DFT results

Zr3RuW2Si3, (010) surface slab, thickness ≈ 12 Å, indexed as {10-10} in the underlying hexagonal cell, Ti substituted for the outermost Si by DFT (PBE) => electron work function 3.62 eV
TaTiC2(110) surface in P4/mmm, film thickness 10.9 Å by DFT (PBEsol) => electron work function 3.77 eV